Computed values

## trigonal ordered WS<sub>1.5</sub>Se<sub>0.5</sub> (space group P-3m1)
SevenNet-0 (machine-learned potential) results
remark: doubtful: it includes the strain energy of another functional's geometry
formation energy: -0.8 eV/atom

## PdPtSbPb (space group P3m1)
PBE results
formation energy: -0.3 eV/atom

## rhombohedral Na<sub>3</sub>AuI<sub>4</sub> (space group R-3m)
PBE results
formation energy: -1.0 eV/atom

## tetragonal NaCuSnN<sub>2</sub> (space group P-4m2)
PET-MAD-S 1.6 (machine-learned potential) results
formation energy: 0.3 eV/atom

## monoclinic ordered Ge<sub>1.5</sub>Si<sub>1.5</sub>P<sub>4</sub> (space group C2)
PET-MAD-S 1.6 (machine-learned potential) results
formation energy: 0.1 eV/atom

## GeSiO4 (space group P321)
MACE-MPA-0 (machine-learned potential) results
formation energy: -2.4 eV/atom

## orthorhombic ordered In<sub>0.5</sub>Ga<sub>0.5</sub>Se (space group I222)
PBE results
remark: doubtful: it includes the strain energy of another functional's geometry
formation energy: -0.4 eV/atom

## rhombohedral nickel carbide
WC results
remark: doubtful: it includes the strain energy of another functional's geometry
formation energy: 0.0 eV/atom
experiment: Ni3C (hexagonal, R-3c): formation enthalpy 36 kJ/mol, or 0.0933 eV/atom (298 K)

## tetragonal YSc<sub>2</sub>GaN<sub>4</sub> (space group I4/mmm)
LDA results
remark: doubtful: it includes the strain energy of another functional's geometry
formation energy: -1.7 eV/atom

## tetragonal CoRu (space group P4/nmm)
PBEsol results
formation energy: 0.2 eV/atom

## orthorhombic MoAg (space group Cmmm)
PBE results
remark: doubtful: it includes the strain energy of another functional's geometry
formation energy: 0.5 eV/atom

## CaLaRu2O6 (space group Fm-3m)
SevenNet-l3i5 (machine-learned potential) results
formation energy: -1.8 eV/atom

## trigonal Si<sub>3</sub>CSn<sub>2</sub> (space group P3m1)
SCAN results
formation energy: 0.4 eV/atom

## rhombohedral Nb<sub>2</sub>Si<sub>3</sub>C<sub>4</sub>Ge (space group R3m)
rev-vdW-DF2 results
formation energy: 0.0 eV/atom

## NaCl-type strontium telluride
LDA results
formation energy: -1.8 eV/atom

## HfNbC2 (space group Fd-3m)
MACE-MPA-0 (machine-learned potential) results
formation energy: -0.8 eV/atom

## tetragonal KTl<sub>2</sub>Mn<sub>2</sub>F<sub>7</sub> (space group I4/mmm)
PBE+U results
formation energy: -2.7 eV/atom

## trigonal SrCu<sub>2</sub>Sb<sub>2</sub> (space group P-3m1)
SevenNet-l3i5 (machine-learned potential) results
formation energy: -0.3 eV/atom

## trigonal As<sub>2</sub>SbTe<sub>2</sub>S (space group P-3m1)
PBE results
formation energy: 0.1 eV/atom

## trigonal Sn<sub>3</sub>S<sub>2</sub>Se<sub>4</sub> (space group P-3m1)
rev-vdW-DF2 results
formation energy: -0.4 eV/atom

## monoclinic ordered W<sub>0.5</sub>Mo<sub>0.5</sub>N (space group Cm)
LDA results
formation energy: -0.8 eV/atom

## rhombohedral HfSnO<sub>4</sub> (space group R-3m)
MACE-MPA-0 (machine-learned potential) results
formation energy: -2.6 eV/atom

## hexagonal niobium phosphide (space group P6<sub>3</sub>/mmc)
PET-OMAD-S (machine-learned potential) results
remark: doubtful: it relaxed to a cell whose proportions differ from the given one's by over 8%
formation energy: -0.9 eV/atom

## tetragonal Ba<sub>2</sub>TaIrO<sub>6</sub> (space group P4/mmm)
r2SCAN results
formation energy: -2.6 eV/atom

## monoclinic Nb<sub>3</sub>SnS<sub>6</sub>Se<sub>2</sub> (space group Pm)
PBE+D3(BJ) results
formation energy: -0.8 eV/atom

## orthorhombic Cs<sub>4</sub>Sn<sub>3</sub>S<sub>3</sub> (space group Fmm2)
PBEsol results
formation energy: -0.6 eV/atom

## monoclinic SnGe<sub>2</sub>S<sub>3</sub> (space group Cm)
PBEsol results
remark: doubtful: it relaxed to a cell whose proportions differ from the given one's by over 8%
formation energy: -0.4 eV/atom

## monoclinic ordered Cd<sub>0.25</sub>Zn<sub>0.75</sub>O (space group Cm)
PBEsol results
formation energy: -1.4 eV/atom

## rhombohedral ordered Cd<sub>3</sub>P<sub>1.5</sub>As<sub>0.5</sub> (space group R-3m)
PBEsol results
formation energy: 0.2 eV/atom

## orthorhombic Zr<sub>3</sub>MoN<sub>4</sub> (space group Cmmm)
PBEsol results
formation energy: -1.5 eV/atom

## trigonal yttrium scandate (space group P3m1)
PBE results
remark: doubtful: it includes the strain energy of another functional's geometry
formation energy: -3.4 eV/atom

## fluorite-type silicon dioxide
r2SCAN results
formation energy: -1.7 eV/atom
experiment: SiO2 (amorphous, vitreous): formation enthalpy -903.49 kJ/mol, or -3.1213 eV/atom (298 K)